amorphous SiO₂ with 4.1 OH/nm², reaction OH* + Hacac → acac* + H2O (Hacac = acetylacetone (enol)), 1.45 nm² supercell, gas pressure 10 Pa; transition-state theory on rev-vdW-DF2//r2SCAN+rVV10 (remark: this method missed its lab check on sticking probabilities; a higher saddle may lie on the way; one patch of a glass that a learned potential made; the slab has a lower form); log10(r_net / s⁻¹) per site at 150 °C, competing reactions neglected -6.4; log10(r_net / s⁻¹) per site at 250 °C, competing reactions neglected -5.6; log10(r_net / s⁻¹) per site at 350 °C, competing reactions neglected -5.0; log10(r_net / s⁻¹) per site at 450 °C, competing reactions neglected -4.6